[r2SCAN with HSE06's opening] amorphous SiO2/largely crystalline HfO2 with an oxide layer of 75% Zr and 25% P (remark: a learned potential made the glass): calculated slab band gap = 5.019 eV
[r2SCAN+rVV10 with HSE06 band edges] single-layer SnSe supported on CuZn(110) (remark: this method failed a lab check: a barrier's change between two contacts, against spectra): barrier height ΦBn = 0.719 eV, barrier height ΦBp = 0.826 eV
[r2SCAN+rVV10 with HSE06 band edges] PdS(100) (P42/m)/Ag2GeS3(110) (Cmc21) interface: valence-band offset (PdS minus Ag2GeS3) = 0.20 eV, conduction-band offset (PdS minus Ag2GeS3) = -0.54 eV
[r2SCAN+rVV10] FePt(101) (P4/mmm)/MgB9N(0001) (R-3m) interface: shortest interfacial contact distance = 2.21 Å, interface dipole = 0.39 eV
[r2SCAN with HSE06 band edges] largely disordered TaZn deposited on a-HfO2 (remark: a learned potential made the glass; doubtful): barrier height ΦBp = 4.191 eV
[r2SCAN] MoNi deposited on a-Al2O3 (remark: a learned potential made the glass): work function Φ of the detached electrode = 4.291 eV, unrelaxed W_sep = 1.794 J m-2
[r2SCAN+rVV10 with HSE06 band edges] InP(110) (F-43m) contacted by Ag2F(01-11) (P-3m1) (remark: this method failed a lab check: a barrier's change between two metals on one substrate): barrier height ΦBn = 0.56 eV, barrier height ΦBp = 0.82 eV
[r2SCAN+rVV10] BaSe3(001) (P-421m)/GeAsSe(001) (Pnna) interface: work of separation per unit area = 0.20 J m-2, shortest interfacial contact distance = 3.38 Å, interface dipole = -0.05 eV
[r2SCAN+rVV10] single-layer HfSe2 supported on Ti(11-20) (remark: the sheet didn't stay whole): unrelaxed work of adhesion = 2.712 J m-2, equilibrium interlayer distance deq = 1.708 Å, work function Φ of the contact = 3.254 eV, ΔE_vac on adding the sheet = 1.549 eV
[HSE06 + SOC] junction between Cd0.875Hg0.125Se and Mg0.0625Zn0.9375Te, strained to GaSb (001): conduction-band offset (Mg0.0625Zn0.9375Te minus Cd0.875Hg0.125Se) = 1.472 eV, valence-band offset (Cd0.875Hg0.125Se minus Mg0.0625Zn0.9375Te) = -0.617 eV, calculated bandgap of Cd0.875Hg0.125Se = 1.138 eV, calculated bandgap of Mg0.0625Zn0.9375Te = 1.993 eV
[r2SCAN+rVV10 with HSE06 band edges] P42/mmc PtS(110) on P-3m1 BaMg2Sb2(10-11): valence-band offset (PtS minus BaMg2Sb2) = -0.68 eV, conduction-band offset (PtS minus BaMg2Sb2) = -0.28 eV
[HSE06 + SOC] junction between In0.75Al0.25As0.1875P0.8125 and Ga0.625In0.375As, strained to InP (001): conduction-band offset (Ga0.625In0.375As minus In0.75Al0.25As0.1875P0.8125) = -0.528 eV, valence-band offset (In0.75Al0.25As0.1875P0.8125 minus Ga0.625In0.375As) = -0.474 eV, calculated bandgap of In0.75Al0.25As0.1875P0.8125 = 1.605 eV, calculated bandgap of Ga0.625In0.375As = 0.602 eV